Simulation summary

GdCuS2 in P21/c by DFT-HSE06 -> theoretical band gap 2.28 eV
Sc4CoRu3 in I4/mmm, (101) surface by DFT-r2SCAN -> work function 3.80 eV